Calculated properties

At the SCAN level, ScIn$_3$O$_6$ (Cm, No. 8) shows a calculated energy gap of 2.38 eV.